Calculated properties

| Crystal | Space group | System | Method | Remark | Result |
|---|---|---|---|---|---|
| (11-20) TaN surface | P-6m2, no. 187 | WC-type, stepped cut, slab 16.1 Å, a × b = 2.88 × 10.17 Å, one face, Ta 0.54 Å deeper than the outermost atom | r2SCAN | r2SCAN probably overstates the clean faces' magnetism | net Bader charge 1.60 e; shortest tantalum-nitrogen distance 2.037 Å; atomic magnetic moment 0.39 Bohr magnetons |
| (111) FeAl surface | Pm-3m, no. 221 | slab thickness 16.4 Å, stepped cleavage surface, lateral cell dimensions 4.02 × 6.96 Å, Fe at depth 0.78 Å from the uppermost atom | r2SCAN | a lower, probably false magnetic state was set aside | net Bader charge -0.78 e; minimum Fe-Fe distance 2.342 Å |
| (111) ZrC surface | Fm-3m, no. 225 | stepped cleavage, 16.3 Å slab, surface cell 6.66 Å × 6.66 Å, γ = 60°, Zr at 1.35 Å depth below the outermost atom | r2SCAN | may depend on the slab's thickness; r2SCAN probably overstates the clean faces' magnetism; the clean faces are a reconstruction, which may need heat to form | net Bader charge 1.64 e; atomic magnetic moment 0.08 Bohr magnetons |
| (0001) ZnS surface | P6_3mc, no. 186 | wurtzite-type slab 18.8 Å thick, stepped surface with cell edges of 7.62 and 7.62 Å enclosing 60°, for the sulfur atom 0.81 Å deeper than the top atom of one face | r2SCAN | may depend on the slab's thickness | net Bader charge -0.97 e; shortest S-Zn interatomic distance, lower of 2 distinct values 2.272 Å; nearest-neighbor S–Zn distance (larger of 2 distinct values) 2.273 Å |
| (111) AlP surface | F-43m, no. 216 | Al atom 2.35 Å beneath the outermost atom on one side of a stepped slab, thickness 19.0 Å, in-plane cell 7.74 Å × 7.74 Å, cell angle 60° | r2SCAN | may depend on the slab's thickness | net Bader charge 2.12 e; shortest aluminum-phosphorus distance 2.358 Å |
| (11-20) Zn surface | P6_3/mmc, no. 194 | uppermost Zn in a slab model cut with steps, 15.7 Å thick, lateral cell dimensions 4.52 by 9.84 Å | r2SCAN | may depend on the slab's thickness | net Bader charge -0.01 e; minimum Zn-Zn distance 2.557 Å |
| TaAl3 | I4/mmm | (110) surface, D022 structure, 16.3 Å slab, with a stepped cut in a cell of 5.42 × 8.50 Å, for the Al atom 2.37 Å below the outermost atom | r2SCAN | - | net Bader charge 0.27 e; minimum Al-Al distance 2.71 Å |
| (100) PtAl2 surface | Fm-3m, no. 225 | fluorite structure, 17.7 Å slab, stepped cleavage, lateral cell 4.17 Å by 8.34 Å, on one of the slab's two sides, aluminum atom (Al) lying 0.02 Å under the outermost atom | r2SCAN | - | net Bader charge 1.11 e; shortest aluminum-platinum distance 2.527 Å |
| (11-20) ZrB2 surface | P6/mmm, no. 191 | AlB2-type, stepped cut, slab 15.8 Å, a × b = 5.49 × 7.10 Å, one face, B 0.05 Å deeper than the outermost atom | r2SCAN | - | net Bader charge -0.98 e; minimum B-B distance 1.78 Å |
| (100) IrSi surface | Pnma, no. 62 | MnP-type structure, axes b < a < c, 16.6 Å slab, with a stepped cut in a cell of 6.50 × 7.06 Å at 63°, on one of the slab's two faces, for the outermost Si atom | r2SCAN | - | net Bader charge, the lower of its 2 different values 0.95 e; Bader atomic charge (maximum of 2 unique values) 1.17 e; shortest Si-Ir interatomic distance, lower of 2 distinct values 2.264 Å; nearest-neighbor Si–Ir distance (larger of 2 distinct values) 2.352 Å |
| (111) ZrN surface | Fm-3m, no. 225 | N atom 1.08 Å beneath the outermost atom on one side of a stepped slab, thickness 15.9 Å, in-plane cell 6.49 Å × 6.49 Å, cell angle 60° | r2SCAN | r2SCAN probably overstates the clean faces' magnetism | net Bader charge -1.74 e; shortest nitrogen-zirconium distance 2.03 Å; atomic magnetic moment 0.01 Bohr magnetons |
| (111) BeSe surface | F-43m, no. 216 | one face of a slab cut with steps, 20.9 Å thick, lateral cell 7.31 by 7.31 Å, included angle 60°, uppermost Be on that face | r2SCAN | may depend on the slab's thickness | net Bader charge, the lower of its 2 different values 1.61 e; Bader atomic charge (maximum of 2 unique values) 1.62 e; shortest Be-Se interatomic distance, lower of 2 distinct values 2.107 Å; nearest-neighbor Be–Se distance (larger of 2 distinct values) 2.109 Å |